Compound  Symmetry  Method  Result
PdNi₂Mg₂Sc₅  #127  r2SCAN meta-GGA  ρλ product along the least favorable axis 27.9 ×10⁻¹⁶ Ω m²
TaWMo2  Immm  r2SCAN meta-GGA  ρλ product along the least favorable axis 10.9 ×10⁻¹⁶ Ω m²
IrRhCe₂  #11  r2SCAN meta-GGA  ρλ product along the least favorable axis 14.0 ×10⁻¹⁶ Ω m²
Rh₆CaP₄  #187  r2SCAN meta-GGA  ρλ product along the least favorable axis 18.9 ×10⁻¹⁶ Ω m²
La6Sb2Te3S  C2/m  r2SCAN+rVV10  ρλ product along the least favorable axis 58.0 ×10⁻¹⁶ Ω m²
Zn₁₂PtMg₁₆  #8  r2SCAN meta-GGA  ρλ product along the least favorable axis 22.4 ×10⁻¹⁶ Ω m²
La₅GeSe₄  #87  r2SCAN+rVV10  ρλ product along the least favorable axis 20.6 ×10⁻¹⁶ Ω m²
In₂Pd₃Sc  #123  r2SCAN meta-GGA  ρλ product along the least favorable axis 12.1 ×10⁻¹⁶ Ω m²
Ru₄Hf₃Y  #166  r2SCAN meta-GGA  ρλ product along the least favorable axis 16.9 ×10⁻¹⁶ Ω m²
Mn4GaSiC2  P-6m2  r2SCAN meta-GGA  ρλ product along the least favorable axis 29.5 ×10⁻¹⁶ Ω m²
Zn₂VTi₅  #139  r2SCAN meta-GGA  ρλ product along the least favorable axis 24.1 ×10⁻¹⁶ Ω m²; degree of spin polarization of the current 29 %
CuNiGdSi₂  #119  r2SCAN meta-GGA  ρλ product along the least favorable axis 14.4 ×10⁻¹⁶ Ω m²
HfNi6Ga  P4/mmm  r2SCAN meta-GGA  ρλ product along the least favorable axis 19.9 ×10⁻¹⁶ Ω m²; degree of spin polarization of the current 8 %
Sn₂InZn₂  #127  r2SCAN meta-GGA  ρλ product along the least favorable axis 11.0 ×10⁻¹⁶ Ω m²
PdBaGe₃  #63  r2SCAN meta-GGA  ρλ product along the least favorable axis 33.9 ×10⁻¹⁶ Ω m²
AlAgNi₆  #123  r2SCAN meta-GGA  ρλ product along the least favorable axis 9.89 ×10⁻¹⁶ Ω m²; degree of spin polarization of the current 39 %
AlGa₆Zr  #65  r2SCAN meta-GGA  ρλ product along the least favorable axis 15.6 ×10⁻¹⁶ Ω m²
Pd₅HfGe  #123  r2SCAN meta-GGA  ρλ product along the least favorable axis 41.9 ×10⁻¹⁶ Ω m²
Al₉Pt₃Y  #155  r2SCAN meta-GGA  ρλ product along the least favorable axis 47.7 ×10⁻¹⁶ Ω m²
Cu₃RhHf₄  #47  r2SCAN meta-GGA  ρλ product along the least favorable axis 31.0 ×10⁻¹⁶ Ω m²
LaRh3Si2  Imma  r2SCAN meta-GGA  ρλ product along the least favorable axis 59.8 ×10⁻¹⁶ Ω m²
Ir₆Rh₅V  #71  r2SCAN meta-GGA  ρλ product along the least favorable axis 9.71 ×10⁻¹⁶ Ω m²
La2Mg16Pd  R3m  r2SCAN meta-GGA  ρλ product along the least favorable axis 33.1 ×10⁻¹⁶ Ω m²
Al₉NiLa  #194  r2SCAN meta-GGA  ρλ product along the least favorable axis 24.1 ×10⁻¹⁶ Ω m²
In₈CuMg₂  #123  r2SCAN meta-GGA  ρλ product along the least favorable axis 10.3 ×10⁻¹⁶ Ω m²
IrCa₂C₂  #164  r2SCAN meta-GGA  ρλ product along the least favorable axis 35.8 ×10⁻¹⁶ Ω m²
Ga₂InAu  #160  r2SCAN meta-GGA  ρλ product along the least favorable axis 10.6 ×10⁻¹⁶ Ω m²
CuTiHf₂  #123  r2SCAN meta-GGA  ρλ product along the least favorable axis 23.4 ×10⁻¹⁶ Ω m²
Sn₂Ga₄In₃  #2  r2SCAN meta-GGA  ρλ product along the least favorable axis 18.8 ×10⁻¹⁶ Ω m²
ScHfBi  I4/mmm  r2SCAN meta-GGA  ρλ product along the least favorable axis 21.4 ×10⁻¹⁶ Ω m²
PdLaGeSi₂  #107  r2SCAN meta-GGA  ρλ product along the least favorable axis 51.2 ×10⁻¹⁶ Ω m²
Pt₈Pd₂Ru  #12  r2SCAN meta-GGA  ρλ product along the least favorable axis 9.68 ×10⁻¹⁶ Ω m²; degree of spin polarization of the current 33 %